Formula; Symmetry; System; Theory; Remark; Surface energy [J m-2]
orthorhombic ordered AlP0.5As0.5; Pca2_1, #29; (1 0 0) slab, t_film = 6.8 Å; DFT (LDA); doubtful: it includes the strain energy of another functional's geometry; 0.61
FrScSe2; P63/mmc; (11-20) surface, 10.0 Å film; DFT-r2SCAN; -; 0.37
monoclinic NbVC; C2/m, #12; (0 1 0) slab, t_film = 7.5 Å; DFT-HSE06; doubtful: it includes the strain energy of another functional's geometry; 3.20
tetragonal WCo8; I4/mmm, #139; (0 0 1) slab, t_film = 3.5 Å; DFT-r2SCAN; doubtful: it includes the strain energy of another functional's geometry; 2.56
hexagonal SrPd2In; P6_3/mmc, #194; (10-10) slab, t_film = 4.0 Å; MS1; doubtful: it includes the strain energy of another functional's geometry; 1.10
CdZn4S2Te3; R3m; (11-20) surface, 4.2 Å film; DFT-HSE06; -; 0.20
rhombohedral Co3Cu; R-3m, #166; (11-20) slab, t_film = 3.7 Å; AM05; doubtful: it includes the strain energy of another functional's geometry; 2.94
tetragonal Hf3TaMn4; P4/mmm, #123; (1 1 0) slab, t_film = 6.6 Å; PET-OMat-S (machine-learned potential); -; 2.07
CoAg2Cu3; P-3m1; (11-20) surface, 8.0 Å film; MACE-MPA-0 (machine-learned potential); -; 0.99
orthorhombic V2Ni3; Cmcm, #63; (1 0 0) slab, t_film = 6.3 Å; DFT-PBEsol; -; 3.04
orthorhombic Hf2TaGe6; C222, #21; (0 0 1) slab, t_film = 20.7 Å; HSE03; doubtful: it includes the strain energy of another functional's geometry; 1.73
cubic CaMnF6; Fm-3m, #225; (0 0 1) slab, t_film = 12.1 Å; PET-OMat-S (machine-learned potential); -; 0.28
rhombohedral MnHgSe2; R-3m, #166; (11-20) slab, t_film = 8.4 Å; DFT-PBEsol; -; 0.55
PtZn3; Pmmn; (100) surface, 8.7 Å film; OFR2; doubtful: it includes the strain energy of another functional's geometry; 1.11
monoclinic ordered Hf0.5Zr0.5N; C2/m, #12; (0 1 0) slab, t_film = 6.3 Å; DFT-r2SCAN; -; 2.58
orthorhombic Ag7Al3; Pmm2, #25; (1 1 0) slab, t_film = 7.1 Å; DFT (LDA); doubtful: it includes the strain energy of another functional's geometry; 1.15
Sc4TiSb5; I4/mmm; (110) surface, 11.5 Å film; DFT-HSE06; doubtful: it includes the strain energy of another functional's geometry; 0.53
tetragonal TaNi2Al3; P4/mmm, #123; (1 1 0) slab, t_film = 4.0 Å; DFT-r2SCAN; -; 1.94
tetragonal CsRh2As2; I4/mmm, #139; (1 0 1) slab, t_film = 7.7 Å; SCAN+rVV10; doubtful: it includes the strain energy of another functional's geometry; 1.03
monoclinic Ba3Ga2; C2/c, #15; (1 1 0) slab, t_film = 18.4 Å; rev-vdW-DF2; doubtful: it includes the strain energy of another functional's geometry; 0.46
tetragonal Cs2CuAuCl2Br4; I4/mmm, #139; (1 0 0) slab, t_film = 14.9 Å; PET-MAD-S 1.6+D3(BJ) (machine-learned potential); -; 0.26
trigonal Mg2CdHgTe4; P3m1, #156; (11-20) slab, t_film = 6.9 Å; DFT-PBEsol; -; 0.28
ZnCN2; I-42d; (110) surface, 12.4 Å film; DFT-r2SCAN; -; 0.42
monoclinic InGa4Al; C2/m, #12; (1 0 0) slab, t_film = 13.5 Å; DFT-PBEsol; -; 0.55